First-principles data

| crystal | case | theory | conduction band minimum below the vacuum level [eV] |
|---|---|---|---|
| CuAu-type InGaAs2 | (100) surface, outermost layer GaAs, subsurface InAs, from the bulk band edges | r2SCAN+rVV10 | 4.78 |